{"compound": "uncharged 180° domain wall in an SnS-type monolayer of GeS", "system": "started between two rows, two walls per 10 cells", "method": "DFT-PBEsol", "remark": "not checked against measurements; the wall may be at a saddle, and functionals differ widely", "wall line energy γDW (negative values indicate a preference for stripes) [meV/Å]": 62.64, "wall width (from the steepest gradient between rows) [Å]": 5.7, "ratio of the peak polar displacement between domain walls to that of the monodomain layer": 0.98}
{"compound": "uncharged 180° domain wall in an SnS-type monolayer of SnS", "system": "at +4% strain along the armchair axis with the other axis held, started between two rows, two walls per 10 cells", "method": "DFT (LDA)", "remark": "not checked against measurements; the wall may be at a saddle, and functionals differ widely", "wall line energy γDW (negative values indicate a preference for stripes) [meV/Å]": 19.85, "wall width (from the steepest gradient between rows) [Å]": 9.8, "ratio of the peak polar displacement between domain walls to that of the monodomain layer": 0.93}